Computed values

With DFT-PBEsol, we obtain for YAuP2 in I-4m2 (remark: without LO-TO splitting) a highest zone-center phonon frequency of 470 cm⁻¹. Calculations on CsKAg₂Te₂ in P-3m1 with DFT (r2SCAN) (remark: without LO-TO splitting) yield a highest zone-center phonon frequency of 131 cm⁻¹.